Simulation summary

At the a mean-field microkinetic model on RPBE//rev-vdW-DF2 (worse than guessing on published processes) level, thermal-mode ALD Mo on Mo(321) (precursor: MoCl₅, co-reactant: SiH₄) (doses: 10 Pa for 2 s then 100 Pa for 10 s, with 5 s purges) (remark: this model missed its lab check; every site acts as a step edge in the model; some by-products' volatility is assumed) shows a lowest temperature of the ALD window (scanned from 50 to 400 °C) of 125 °C.
According to a mean-field microkinetic model on rev-vdW-DF2 (worse than guessing on published processes), CoAl deposition by thermal ALD with successive Co(C5H7O2)3, AlI₃ and H₂ exposures on CoAl(110) (mixed Al/Co termination) (doses: 10 Pa for 2 s then 100 Pa for 10 s then 100 Pa for 10 s, with 5 s purges, acac: acetylacetonate) (remark: this model missed its lab check; the model has no sink for the precursor's carbon, so any that stays limits growth; rests on which adsorbates are assumed to crowd each other; the precursor may go on decomposing, so the real window may end far lower; the film may be impure; by-products leave only because the model's crowding weakens their binding) has a lowest temperature of the ALD window (scanned from 50 to 400 °C) of 400 °C.
According to a mean-field microkinetic model on optB88-vdW//rev-vdW-DF2 (worse than guessing on published processes), thermal ALD of Ru on Ru(0001) from RuF5, then NH3, then H2 (doses: 10 Pa for 2 s then 100 Pa for 10 s then 100 Pa for 10 s, with 5 s purges) (remark: this model missed its lab check; the window has gaps) has a lowest temperature of the ALD window (scanned from 50 to 400 °C) of 75 °C and a highest temperature of the ALD window (scanned from 50 to 400 °C) of 400 °C.
At the a mean-field microkinetic model on RPBE//rev-vdW-DF2 (worse than guessing on published processes) level, a thermal ALD recipe for IrSi (pulse order: IrF₆, SiH₄) on IrSi(011) with Si surface termination (b < a < c cell) (doses: 10 Pa for 2 s then 100 Pa for 10 s, with 5 s purges) (remark: this model missed its lab check; saturation is unsure, as dense layers rebuild the surface; a dose's limit may be the assumed depth at some temperatures) shows a lowest temperature of the ALD window (scanned from 50 to 400 °C) of 175 °C and a highest temperature of the ALD window (scanned from 50 to 400 °C) of 225 °C.
According to a mean-field microkinetic model on rev-vdW-DF2 (worse than guessing on published processes), thermal ALD of RhSi on Si-terminated MnP-type RhSi(011) (axes b < a < c) from Rh(C2H4)2Cp, then SiH4, then H2 (doses: 10 Pa for 2 s then 100 Pa for 10 s then 100 Pa for 10 s, with 5 s purges) (remark: this model missed its lab check; the model has no sink for the precursor's carbon, so any that stays limits growth; rests on which adsorbates are assumed to crowd each other; the precursor may go on decomposing, so the real window may end far lower; the film may be impure) has a lowest temperature of the ALD window (scanned from 50 to 400 °C) of 325 °C.
According to a mean-field microkinetic model on RPBE//rev-vdW-DF2 (worse than guessing on published processes), Ir thermal ALD on Ir(111) with Ir(Me-amd)(CO)₂ precursor and N₂O co-reactant (doses: 10 Pa for 2 s then 100 Pa for 10 s, with 5 s purges, Me-amd: N,N'-dimethylacetamidinate) (remark: this model missed its lab check; the model has no sink for the precursor's carbon, so any that stays limits growth; near this end, growth that counts as self-limited may still rise with the dose) has a lowest temperature of the ALD window (scanned from 50 to 400 °C) of 350 °C.
According to a mean-field microkinetic model on optB88-vdW//rev-vdW-DF2 (worse than guessing on published processes), thermal Rh ALD (CpRh(COD) + N₂O) on Rh(111) (doses: 10 Pa for 2 s then 100 Pa for 10 s, with 5 s purges, cod: 1,5-cyclooctadiene) (remark: this model missed its lab check; the model has no sink for the precursor's carbon, so any that stays limits growth) has a lowest temperature of the ALD window (scanned from 50 to 400 °C) of 275 °C.
According to a mean-field microkinetic model on r2SCAN+rVV10//rev-vdW-DF2 (worse than guessing on published processes), thermal ABC-type ALD of CoSi (A = CoCl₂, B = SiCl₄, C = H₂) on Co/Si-terminated CoSi(100) (doses: 10 Pa for 2 s then 100 Pa for 10 s then 100 Pa for 10 s, with 5 s purges) (remark: this model missed its lab check; growth from the precursor alone may be false; some by-products' volatility is assumed; the slab's lower magnetic state isn't used) has a lowest temperature of the ALD window (scanned from 50 to 400 °C) of 225 °C and a highest temperature of the ALD window (scanned from 50 to 400 °C) of 225 °C.
According to a mean-field microkinetic model on optB88-vdW//rev-vdW-DF2 (worse than guessing on published processes), thermal ALD of MoSi₂ on Si-terminated tetragonal MoSi₂(112) using MoCl₄ and then Si₂H₆ (doses: 10 Pa for 2 s then 100 Pa for 10 s, with 5 s purges) (remark: this model missed its lab check; some by-products' volatility is assumed; saturation is unsure, as dense layers rebuild the surface; a dose's limit may be the assumed depth at some temperatures) has a lowest temperature of the ALD window (scanned from 50 to 400 °C) of 300 °C and a highest temperature of the ALD window (scanned from 50 to 400 °C) of 400 °C.
At the a mean-field microkinetic model on rev-vdW-DF2 (worse than guessing on published processes) level, thermal ALD of RhAl on Al/Rh-terminated RhAl(110) from [RhCl(PF3)2]2, then AlI3, then H2 (doses: 10 Pa for 2 s then 100 Pa for 10 s then 100 Pa for 10 s, with 5 s purges) (remark: this model missed its lab check; growth from the precursor alone may be false; the film may be impure; by-products leave only because the model's crowding weakens their binding; a dose's limit may be the assumed depth at some temperatures) shows a lowest temperature of the ALD window (scanned from 50 to 400 °C) of 175 °C and a highest temperature of the ALD window (scanned from 50 to 400 °C) of 375 °C.
At the a mean-field microkinetic model on rev-vdW-DF2 (worse than guessing on published processes) level, the TiF₄/SiH₂Cl₂ thermal ALD process for TiSi₂ on Si-terminated TiSi₂(111) (C54 phase) (doses: 10 Pa for 2 s then 100 Pa for 10 s, with 5 s purges) (remark: this model missed its lab check; some by-products' volatility is assumed; saturation is unsure, as dense layers rebuild the surface; the window has gaps; a dose's limit may be the assumed depth at some temperatures) shows a lowest temperature of the ALD window (scanned from 50 to 400 °C) of 175 °C and a highest temperature of the ALD window (scanned from 50 to 400 °C) of 400 °C.
According to a mean-field microkinetic model on optB88-vdW//rev-vdW-DF2 (worse than guessing on published processes), thermal ALD of Ni2Si on Ni-terminated δ-Ni2Si(100) (axes b < a < c) from Ni(CH2CHCH2)Cp, then Si2Cl6, then H2 (doses: 10 Pa for 2 s then 100 Pa for 10 s then 100 Pa for 10 s, with 5 s purges) (remark: this model missed its lab check; growth from the precursor alone may be false; the precursor already loosens a ligand as it lands; the model has no sink for the precursor's carbon, so any that stays limits growth; a dose's limit may be the assumed depth at some temperatures) has a lowest temperature of the ALD window (scanned from 50 to 400 °C) of 150 °C.